DFT results

[MS-PBEl] Nb2AuC in P63/mmc, #194: density of states within about 0.2 eV of the Fermi level = 0.504 states/eV per atom
[DFT (r2SCAN)] CaAlF6 in Fm-3m, #225, -0.75% uniaxial strain along [111]: density of states within about 0.2 eV of the Fermi level = 1.401 states/eV per atom, energy relative to the unstrained cell = 0.049 meV/atom, uniaxial stress, positive in tension = -0.141 GPa